First-principles data

rev-vdW-DF2//r2SCAN+rVV10 run on SiMe3(OEt) adsorbed on amorphous Al2O3 with 7.2 OH per nm², non-dissociative adsorption, θ = 0.90 nm⁻² (remark: not checked against measurements; one small patch, and a learned potential made the glass; the surface is metastable, as it has a lower form) finished: adsorption energy (negative if bound) = -1.06 eV
r2SCAN+rVV10 run on Zr(NMe2)4 adsorbed on Si(100)-(2×1), with one F on each dimer atom, non-dissociative adsorption, θ = 0.85 nm⁻² (remark: at best metastable, as a reacted form is lower in r2SCAN+rVV10) finished: deformation energy of the surface = 2.50 eV, deformation energy of the adsorbate = 1.41 eV, interaction energy of the deformed adsorbate and surface = -5.41 eV, nonlocal dispersion term of the adsorption energy = -0.79 eV
LAK on r2SCAN geometries run on low-density a-InGaZnO4 model with ρ = 5.53 g·cm⁻³, O atom (bonded to 1 In, 1 Ga and 2 Zn; 2.69 Å from the defect) at an O vacancy holding two H (charge +2; as one H on metal and a hydroxyl; the missing O was bonded to 1 In and 2 Ga; nearest metals Ga at 1.7 Å, In at 2.2 Å, Ga at 2.5 Å, Zn at 3.0 Å and Ga at 3.5 Å) (remark: such values missed their lab check; a learned potential made the glass) finished: quadrupole coupling C_Q of ¹⁷O = 1.23 MHz
rev-vdW-DF2 run on Ru(0001) with no preadsorbed species, band of the symmetric Ru-O stretch of O bonded to C and three Ru (mixed with the skeletal bend at Ru bonded to O and 9 Ru; motion of the slab's own bonds; one mode per cell) at the reacting site before the step OMe* + H* → MeOH (earlier: MeOH dissociates at a bond to H), slab model with a cell area of 1.0 nm² (remark: not checked against measurements) finished: infrared intensity (per cell, field normal to the surface) = 0.3 km/mol
DD-r2SCAN + one-dimensional multiphonon theory with HSE06 coupling run on monoclinic HfO2 (P21/c), N_O, O site with 3 Hf ligands, mean bond length 2.08 Å, net spin moment 0 μB when the charge is +3 and 1 μB when it is +2, metastable geometry at charge +2 (remark: one charge is never the lowest (negative U); a lower electronic state was found; the carrier changes its orbital on the way; one vibration describes it poorly; the host also self-traps holes; the repulsion is overstated; such values missed their lab check badly, and real capture can be far faster) finished: direct multiphonon capture cross-section at 300 K (hole capture at charge +2) = 2.4e-20 cm²
PBEsol run on amorphous SiO2 surface carrying 4.1 × 10¹⁴ OH/cm², band of the bend of SiH bonded to two Cl and O (the lower in wavenumber of 2 such; one mode per cell) at the reacting site after the step O-H* + SiHCl3 → O-SiHCl2* + HCl, slab model with a cell area of 1.5 nm² (remark: such values missed their lab check in r2SCAN+rVV10; one small patch, and a learned potential made the glass; the product may have lower forms) finished: harmonic wavenumber = 762 cm-1
r2SCAN run on Se-substituted InAs (F-43m, As-site dopant fraction 6.25%, dopant concentration 1.1×10²¹ cm⁻³), host at its undoped r2SCAN+rVV10 lattice constants, with regularly spaced neutral dopants (remark: not checked against measurements; rough, as the carriers share unlike valleys) finished: mean linear lattice strain if the cell were freed = 0.435 %, linear lattice strain per dopant density = 3.92 Å³, calculated change in the band gap from the dopants' lattice strain alone = -0.072 eV
LDA run on Ruddlesden-Popper-type Sr5Ti4O13, (001) film clamped to the lattice of SrVO3, space group Ccce, the ideal Ruddlesden-Popper cell's axes a ≤ b, single domain at 0 K and fixed strain (remark: the same calculation in r2SCAN+rVV10 missed its lab check) finished: permittivity between fields of ±1 MV/cm (normal to the film) = 59.7, polarization induced by 1 MV/cm (normal to the film) = 5.19 μC/cm², energy density stored at 1 MV/cm (normal to the film) = 2.59 J/cm³
ωB97M-V//ωB97X-D3(BJ) run on appearance of F⁺ from gaseous CHF3 under electron impact (co-products: CHF2 + 2 e⁻) finished: thermochemical threshold energy at 0 K = 22.87 eV
r2SCAN+rVV10 run on W(NtBu)2(NMe2)2 adsorbed on β-Si3N4(0001) with 6.0 OH and 6.0 NH per nm², non-dissociative adsorption, θ = 0.67 nm⁻² (remark: the surface is metastable, as it has a lower form) finished: shortest hydrogen bond (O-H···N, from the surface's H to the acceptor) = 1.64 Å, largest change in W-N bond length on adsorption = 0.065 Å, largest change in C-N bond length on adsorption = 0.019 Å, largest change in C-H bond length on adsorption = 0.010 Å
a collision-limit estimate on r2SCAN-D4//PBE0-D3(BJ) run on gas-phase reaction [LuBr3]2 → 2 LuBr3 (remark: not checked against measurements) finished: log10 of an upper bound on the high-pressure rate constant in s⁻¹ (200 °C) = -4.7, log10 of an upper bound on the high-pressure rate constant in s⁻¹ (300 °C) = -0.6, log10 of an upper bound on the high-pressure rate constant in s⁻¹ (400 °C) = 2.4
PBEsol run on B/La co-substituted wurtzite AlN with cation-site fractions of 8.33% B and 8.33% La, zero pressure, one Al40B4La4N48 SQS, single-domain state (remark: not checked against measurements) finished: piezoelectric constant e33 = 1.75 C/m², piezoelectric constant e31 = -0.52 C/m², piezoelectric constant e15 = -0.49 C/m², piezoelectric constant e31,f of a clamped film = -1.18 C/m²